Computed values

## Na (space group Im-3m), r2SCAN lattice parameters and atomic positions
LAK + Boltzmann transport with a constant mean free path results
remark: not checked against measurements
transverse orbital magnetoresistance Δρ/ρ at Bλ = 100 T nm (averaged over three axes): 0.00 %
transverse orbital magnetoresistance Δρ/ρ at Bλ = 1000 T nm (averaged over three axes): 0.001 %
longitudinal orbital MR (three-axis average, field × mean free path = 100 T nm): 0.00 %
longitudinal orbital MR (three-axis average, field × mean free path = 1000 T nm): 0.00 %

## NiPdAs (space group P-62m), r2SCAN lattice parameters and atomic positions
PBEsol + Boltzmann transport with a constant mean free path results
remark: not checked against measurements
transverse orbital magnetoresistance Δρ/ρ at Bλ = 100 T nm (averaged over three axes): 2.1 %
transverse orbital magnetoresistance Δρ/ρ at Bλ = 1000 T nm (averaged over three axes): 50 %
longitudinal orbital MR (three-axis average, field × mean free path = 100 T nm): 0.87 %
longitudinal orbital MR (three-axis average, field × mean free path = 1000 T nm): 16 %

## BaPtSb (space group P-6m2), r2SCAN lattice parameters and atomic positions
HSE06 + Boltzmann transport with a constant mean free path results
remark: not checked against measurements; without dispersion, so weakly bound layers or chains may lie too far apart
transverse orbital magnetoresistance Δρ/ρ at Bλ = 100 T nm (averaged over three axes): 0.14 %
transverse orbital magnetoresistance Δρ/ρ at Bλ = 1000 T nm (averaged over three axes): 9.5 %
longitudinal orbital MR (three-axis average, field × mean free path = 100 T nm): 0.052 %
longitudinal orbital MR (three-axis average, field × mean free path = 1000 T nm): 1.6 %

## AlB2-type ZrB2, r2SCAN lattice parameters and atomic positions
LAK + Boltzmann transport with a constant mean free path results
remark: not checked against measurements
transverse orbital magnetoresistance Δρ/ρ at Bλ = 100 T nm (averaged over three axes): 1.9 %
transverse orbital magnetoresistance Δρ/ρ at Bλ = 1000 T nm (averaged over three axes): 75 %
longitudinal orbital MR (three-axis average, field × mean free path = 100 T nm): 1.6 %
longitudinal orbital MR (three-axis average, field × mean free path = 1000 T nm): 42 %

## Zr5CuBi3 (space group P6_3/mcm), r2SCAN lattice parameters and atomic positions
LAK + Boltzmann transport with a constant mean free path results
remark: not checked against measurements
transverse orbital magnetoresistance Δρ/ρ at Bλ = 100 T nm (averaged over three axes): 3.1 %
transverse orbital magnetoresistance Δρ/ρ at Bλ = 1000 T nm (averaged over three axes): 60 %
longitudinal orbital MR (three-axis average, field × mean free path = 100 T nm): 1.5 %
longitudinal orbital MR (three-axis average, field × mean free path = 1000 T nm): 20 %

## Zr3Al3C5 (space group P6_3/mmc), r2SCAN lattice parameters and atomic positions
LAK + Boltzmann transport with a constant mean free path results
remark: not checked against measurements
transverse orbital magnetoresistance Δρ/ρ at Bλ = 100 T nm (averaged over three axes): 0.77 %
transverse orbital magnetoresistance Δρ/ρ at Bλ = 1000 T nm (averaged over three axes): 46 %
longitudinal orbital MR (three-axis average, field × mean free path = 100 T nm): 0.020 %
longitudinal orbital MR (three-axis average, field × mean free path = 1000 T nm): 0.83 %

## RhIn3 (space group P4_2/mnm), r2SCAN lattice parameters and atomic positions
HSE06 + Boltzmann transport with a constant mean free path results
remark: not checked against measurements
transverse orbital magnetoresistance Δρ/ρ at Bλ = 100 T nm (averaged over three axes): 2.5 %
transverse orbital magnetoresistance Δρ/ρ at Bλ = 1000 T nm (averaged over three axes): 85 %
longitudinal orbital MR (three-axis average, field × mean free path = 100 T nm): 1.7 %
longitudinal orbital MR (three-axis average, field × mean free path = 1000 T nm): 42 %

## WNiP (space group P-62m), r2SCAN lattice parameters and atomic positions
r2SCAN + Boltzmann transport with a constant mean free path results
remark: not checked against measurements
transverse orbital magnetoresistance Δρ/ρ at Bλ = 100 T nm (averaged over three axes): 0.87 %
transverse orbital magnetoresistance Δρ/ρ at Bλ = 1000 T nm (averaged over three axes): 26 %
longitudinal orbital MR (three-axis average, field × mean free path = 100 T nm): 0.27 %
longitudinal orbital MR (three-axis average, field × mean free path = 1000 T nm): 6.5 %